Simulation summary

diamond cubic Si (Fd-3m), Pt on Si's site next to interstitial C, charge -1, spin 1/2, about Cs symmetry, nucleus: Si with 4 Si at 2.30 to 2.36 Å, 3.36 Å from the atom with the most spin, mean of 2 alike by r²SCAN on HSE06 geometries (remark: the isotropic part lacks core polarization) -> isotropic ²⁹Si hyperfine coupling a -26.6 MHz, axial ²⁹Si hyperfine coupling b (A∥ = a + 2b) -3.47 MHz